First-principles data

CaPt4Si4 (space group I4/m) was studied in the learned potential PET-MAD, at its own relaxed structure and not DFT's, where its volume per atom (ML potential) equals 17.60 Å^3/atom, its MLIP formation energy equals -0.848 eV per atom and its machine-learning force field (MLFF) energy above rival phases equals 21 meV atom⁻¹.